## MoWSi6C8 in #38
r²SCAN results
remark: doubtful: the cells may be in different spin or electronic states, so their differences needn't come from the stated change
mean distance from Mo to its 4 nearest neighbours: 2.035 Å

## Mo2W2ReS9Te in #8
r2SCAN+D3(BJ) results
mean distance from Mo to its 4 nearest neighbours: 2.410 Å
mean distance from W to its 4 nearest neighbours: 2.398 Å